Computed values

Q: What does GGA-PBEsol give for PtNiCuAl3 (P4mm)?
A: The bulk resistivity × MFP, c direction is 14.50 10⁻¹⁶ Ω m² and the Poisson's ratio (Hill) is 0.350.

Task: estimate the r²SCAN result for YScPd2Ga2 (P-3m1).
Answer: bulk resistivity × MFP, c direction 10.33 10⁻¹⁶ Ω m²

Q: What does r²SCAN give for Ni$_{2}$Ga$_{2}$Al (No. 164)?
A: The bulk resistivity × MFP, c direction is 16.19 10⁻¹⁶ Ω m².

Q: What does GGA-PBEsol give for La$_{2}$GaSi$_{2}$Ge (No. 187)?
A: The bulk resistivity × MFP, c direction is 17.95 10⁻¹⁶ Ω m².

Q: What does GGA-PBEsol give for SrMg$_{2}$Zn$_{2}$ (No. 139)?
A: The bulk resistivity × MFP, c direction is 10.62 10⁻¹⁶ Ω m².

Task: estimate the r²SCAN result for Sr2PdAuN (P4/mmm) (on the lattice of Sr2PdCuN).
Answer: bulk resistivity × MFP, c direction 20.20 10⁻¹⁶ Ω m²

Q: What does r²SCAN give for Ti3Ir2Pd (P4/mmm)?
A: The bulk resistivity × MFP, c direction is 13.93 10⁻¹⁶ Ω m².

Q: What does r²SCAN give for CaMgZn2Al2 (P-3m1)?
A: The bulk resistivity × MFP, c direction is 18.02 10⁻¹⁶ Ω m².

Q: What does r²SCAN give for V$_{2}$Pd (No. 129)?
A: The bulk resistivity × MFP, c direction is 24.40 10⁻¹⁶ Ω m².

Q: What does GGA-PBEsol give for dititanium nitride (No. 164) (in the unit cell of Hf$_{2}$N) (remark: doubtful: a control may not isolate what it is meant to, or may not be quite as described)?
A: The bulk resistivity × MFP, c direction is 10.30 10⁻¹⁶ Ω m².

Q: What does GGA-PBEsol give for CaCu$_{2}$Zn$_{2}$ (No. 139)?
A: The bulk resistivity × MFP, c direction is 13.39 10⁻¹⁶ Ω m².

Q: What does r²SCAN give for Ca$_{2}$Pd$_{3}$Sb (No. 166)?
A: The bulk resistivity × MFP, c direction is 10.69 10⁻¹⁶ Ω m².

Q: What does GGA-PBEsol give for CaPtZnAl$_{2}$ (No. 107)?
A: The bulk resistivity × MFP, c direction is 13.63 10⁻¹⁶ Ω m².

Task: estimate the r²SCAN result for CaNi2As2 (I4/mmm) (on the lattice of CaRu2As2).
Answer: bulk resistivity × MFP, c direction 12.93 10⁻¹⁶ Ω m²

Q: What does r²SCAN give for BaSrPt$_{2}$Ga$_{2}$ (No. 164)?
A: The bulk resistivity × MFP, c direction is 32.85 10⁻¹⁶ Ω m².

Q: What does GGA-PBEsol give for TaAuZn$_{4}$ (No. 191)?
A: The bulk resistivity × MFP, c direction is 8.800 10⁻¹⁶ Ω m², the Poisson's ratio (Hill) is 0.344, the longitudinal wave velocity of the polycrystalline aggregate is 4.122 km/s, the S-wave velocity of the polycrystalline material is 2.009 km/s and the Debye characteristic temperature from elastic data is 273.1 K.

Task: estimate the r²SCAN result for Rh (P63/mmc) (-2% biaxial strain in the (0001) plane).
Answer: bulk resistivity × MFP, c direction 3.262 10⁻¹⁶ Ω m², E$_{strain}$ 20.75 meV/atom and mean in-plane normal stress in the tension-positive convention -13.05 GPa

Task: estimate the r²SCAN result for LaRh$_{2}$Si$_{2}$N (No. 139).
Answer: bulk resistivity × MFP, c direction 16.75 10⁻¹⁶ Ω m²

Q: What does GGA-PBEsol give for AgCu2 (P63/mmc)?
A: The bulk resistivity × MFP, c direction is 8.325 10⁻¹⁶ Ω m².

Q: What does GGA-PBEsol give for AlB2-type TaB2 (P6/mmm)?
A: The bulk resistivity × MFP, c direction is 5.610 10⁻¹⁶ Ω m².

Task: estimate the GGA-PBEsol result for ScCoNiB2 (I-4m2) (on the lattice of YCoNiB2).
Answer: bulk resistivity × MFP, c direction 7.224 10⁻¹⁶ Ω m²

Task: estimate the GGA-PBEsol result for CaCo$_{2}$Si$_{2}$ (No. 139).
Answer: bulk resistivity × MFP, c direction 11.91 10⁻¹⁶ Ω m²

Q: What does r²SCAN give for Ti$_{4}$RhAg (No. 123)?
A: The bulk resistivity × MFP, c direction is 26.66 10⁻¹⁶ Ω m².

Task: estimate the r²SCAN result for Ti3WIr2 (P4/mmm).
Answer: bulk resistivity × MFP, c direction 28.44 10⁻¹⁶ Ω m²